Within ωB97M-V//ωB97X-D3(BJ), gaseous MoCl2(CO)3 (name: tricarbonyldichloromolybdenum) (remark: a ground state's spin is unsure) is found to have a change in cation energy upon geometry optimization from the neutral structure of -0.73 eV and a ΔE_relax (anion, neutral geometry → anion geometry) of -0.83 eV.
Within ωB97M-V//ωB97X-D3(BJ), gaseous ZrCp(OH) (name: (cyclopentadienyl)(hydroxo)zirconium) is found to have a change in cation energy upon geometry optimization from the neutral structure of -0.04 eV.
Within ωB97M-V//ωB97X-D3(BJ), gaseous MgCl(NHMe) (name: chloro(methylamido)magnesium) is found to have a change in cation energy upon geometry optimization from the neutral structure of -0.27 eV and a ΔE_relax (anion, neutral geometry → anion geometry) of -0.48 eV.
Within ωB97M-V//ωB97X-D3(BJ), gaseous RhF2(NH2) (name: amidodifluororhodium) (remark: a ground state's spin is unsure) is found to have a change in cation energy upon geometry optimization from the neutral structure of -0.34 eV and a ΔE_relax (anion, neutral geometry → anion geometry) of -0.47 eV.